{"compound": "C56H62Sn2", "space_group": "P-1, no. 2", "method": "SCAN+rVV10", "direction-averaged hole mass mh (harmonic mean) [mₑ]": 0.817}
{"compound": "MgPb3TeS2Se", "space_group": "P1, no. 1", "system": "pressurized to 1 GPa", "method": "vdW-DF-cx", "direction-averaged hole mass mh (harmonic mean) [mₑ]": 0.259}
{"compound": "Ge4Se3Te", "space_group": "Pm, no. 6", "method": "r²SCAN", "direction-averaged hole mass mh (harmonic mean) [mₑ]": 0.312}
{"compound": "Ca2TeCl2", "space_group": "P-3m1, no. 164", "method": "rev-vdW-DF2", "remark": "doubtful", "direction-averaged hole mass mh (harmonic mean) [mₑ]": 0.607}